Calculated properties

AcMg2Cu [Cmcm] was studied in r²SCAN, where its formation energy per atom equals -0.14 eV per atom.